Calculated properties

[LAK + Landauer transport] the Al-terminated θ-CuAl2(110) / 11.5 Cl atoms per nm² / Al2-terminated θ-CuAl2(110) junction, listed from the bottom up, close-packed rows parallel (remark: the same calculation in r2SCAN missed its lab check on sharp joins of pure metals; an idealized interface; may not be converged; tunneling, so only an order of magnitude; a lower structure may exist): area-normalized resistance = 2320 fΩ m², average reflection probability R = 100 %, Landauer conductance per unit cross-sectional area = 0.0004309 ×10¹⁵ S/m²
[r²SCAN] MoSi2 (space group I4/mmm), C11b structure, under a constant hydrostatic tension of 2 GPa, in shear on (110) along [1-11], other stresses relaxed, stress and strain counted from the hydrostatic state: interatomic distance of the Si-Si neighbours stretched most by the load at 0% strain in shear = 2.638 Å, interatomic distance of the Si-Si neighbours stretched most by the load at 1.4% strain in shear = 2.653 Å, interatomic distance of the Si-Si neighbours stretched most by the load at 3.5% strain in shear = 2.680 Å, interatomic distance of the Si-Si neighbours stretched most by the load at 7% strain in shear = 2.729 Å, interatomic distance of the Si-Si neighbours stretched most by the load at 10.5% strain in shear = 2.781 Å, interatomic distance of the Si-Si neighbours stretched most by the load at 14% strain in shear = 2.835 Å
[HSE06 on r²SCAN geometries] ZnO (space group P63mc) with 2.08% F occupancy of the O sites (8.8×10²⁰ F atoms per cm³), neutral dopants on a regular lattice, r2SCAN cell of the dopant-free crystal, SOC off (remark: not checked against measurements): electron Fermi energy (EF − Ec) from the unperturbed host band structure at the same carrier concentration = 1.011 eV, DOS at the Fermi level in the rigid-band approximation (undoped host, same electron density) = 1.7e+21 per eV per cm³
[ωB97M-V//r²SCAN+rVV10] SiO2(101) surface (α-cristobalite) bearing 4.9 OH/nm² as single silanols, reaction O-Hf(NEtMe)3* + NH3 → O-Hf(NH2)(NEtMe)2* + HNEtMe (co-reactant's ligand exchange; following O-H* + Hf(NEtMe)4 → O-Hf(NEtMe)3* + HNEtMe; the grafted Hf is bonded to one O and one OH of the surface), periodic surface cell, 1.63 nm² (remark: r2SCAN+rVV10 missed its lab check on barriers; a barrierless path may exist; a lower path may exist; other bonds change too): ΔE‡ (from the adsorbed state) = 1.13 eV, apparent activation energy (TS relative to the separated reactants) = 0.41 eV, reverse activation energy from the adsorbed products = 1.15 eV
[r²SCAN] Rh (space group Fm-3m, No. 225), brittle cleavage on a (111) plane containing an interstitial hydrogen layer, Γ_H = 4.0 nm⁻² (1 per 4 primitive 2D cells), cell charge q = 0, cleaved between atomic planes spaced by 2.19 Å: max. atomic magnetic moment (rigid opening displacement δ = 2.2 Å) = 0.48 μB, maximum atomic moment m_max in the large-separation limit of rigid cleavage = 0.46 μB
[HSE06 + transition-state theory with a kT/h prefactor] near-interfacial V_O in an amorphous Al2O3/InGa3Zn2O8 bilayer, both layers amorphous, 1.7 Å into the amorphous InGa3Zn2O8 from interface 2, total charge +1, reaction: H in the O vacancy → the vacancy + H on a nearby anion (remark: one path at one site in one model; an end point may not be fully relaxed; the path dips below its end; not checked against measurements): log10(k_reverse [s⁻¹]) at 125 °C, incl. ZPE = -5.0, log10(k_reverse [s⁻¹]) at 400 °C, incl. ZPE = 2.5
[r²SCAN] NiAl (space group Pm-3m), Mn migration by the vacancy mechanism, on Ni's site, paired with a vacancy of Ni (remark: this method missed its lab check; an upper bound): extrinsic diffusion activation energy (fixed vacancy concentration) = 2.78 eV
[TASK on r²SCAN geometries] Si (Fd-3m) with Bi on 3.12% of the Si sites (1.5×10²¹ cm⁻³), periodic array of neutral dopants, at the undoped r2SCAN lattice, no spin-orbit coupling (remark: the same calculation in HSE06 missed its lab check): calculated ΔEg (undoped host, same electron density, jellium background) = -0.034 eV, conductivity effective mass of the undoped host with an equal electron concentration in jellium = 0.357 mₑ, unscreened ħω_p (undoped host, same electron count, jellium background) = 2.45 eV